| Crystal | Case | Theory | Length of the P–C bond at the defect center in a supercell of 64 lattice sites with single-k-point sampling [Å] |
|---|---|---|---|
| InP | defect pair of P on the In site and C replacing P, charge -1, C3v symmetry | PBEsol at r²SCAN's lattice | 1.773 |